HISS run on ordered Ba0.25Sr0.5Ca0.25Te in P2/m finished: theoretical band gap = 2.65 eV
hybrid DFT (HSE06) run on TiO in P-62m, -2.4% biaxial strain in the (10-10) plane, other dimensions held finished: theoretical band gap = 0.00 eV
DFT (r2SCAN) run on Cs2HgClBr3 in Immm, +0.5% biaxial strain parallel to (100) finished: volume = 39.1 Å³ per atom
DFT (LDA) run on ordered AlP0.4Sb0.6 in C2 finished: theoretical band gap = 1.09 eV
DFT (r2SCAN) run on NbCr2C2 in R-3m, +1.5% strain along the [1-100] axis, no transverse cell relaxation finished: lowest optical phonon at the zone centre (negative if imaginary) = 130.1 cm⁻¹
DFT-PBEsol run on Rb2BaCd2O4 in C2/m (remark: without LO-TO splitting) finished: top optical phonon = 484 cm⁻¹
MACE-MPA-0 (machine-learned potential) run on MgSc2Zr in P4/mmm finished: shear modulus (Hill average) = 31.59 GPa, Young's modulus (Hill average) = 78.60 GPa, elastic constant C11 = 117.7 GPa, elastic constant C12 = 3.61 GPa, elastic constant C13 = 42.90 GPa, elastic constant C33 = 55.25 GPa
SevenNet-0 (machine-learned potential) run on BeCd3SeTe3 in R3m finished: energy of formation = -0.39 eV per atom
MACE-MPA-0 (machine-learned potential) run on Ni3SnN in Pm-3m, -1.5% biaxial strain parallel to (111) finished: volume = 11.8 Å³ per atom
PBEsol+SOC run on LaYGaSi in F-43m finished: density of states within about 0.2 eV of the Fermi level = 0.700 states/eV per atom, mean Fermi velocity = 4.181 10⁵ m/s
MACE-MPA-0 (machine-learned potential) run on Ga2O3 in Pbcn, +2% uniaxial strain along [001] finished: energy relative to the unstrained cell = 2.850 meV/atom, uniaxial stress, positive in tension = 4.576 GPa
r²SCAN+SOC run on Sr2PtAl in R3m, under uniaxial strain of -1% in the [11-20] direction finished: density of states within about 0.2 eV of the Fermi level = 0.772 states/eV per atom, mean Fermi velocity = 4.211 10⁵ m/s
DFT (r2SCAN) run on hcp Al in P63/mmc finished: resistivity from phonons at 300 K (in the basal plane) = 2.592 μΩ cm, resistivity from phonons at 300 K (along c) = 2.192 μΩ cm, electron-phonon coupling constant λ = 0.435, electrons' mean free path at 300 K = 21.48 nm [experimental value: Al (Fm-3m): resistivity = 2.6 μΩ cm (bulk), resistivity = 2.8 μΩ cm (bulk value); Al (phase not stated): electron–phonon coupling constant = 0.38 (by McMillan's formula, from measured Tc with mu* = 0.13)]
DFT-PBEsol run on TaNS in C2/m (remark: doubtful: it relaxed to a cell whose proportions differ from the given one's by over 8%; without LO-TO splitting) finished: top optical phonon = 845 cm⁻¹
OFR2 run on CaCu2Zn2B in P4/mmm finished: density of states within about 0.2 eV of the Fermi level = 0.254 states/eV per atom
DFT-PBEsol run on ordered Mg0.5Zn0.5PbTe2 in R3m finished: mean electron mass = 0.45 electron masses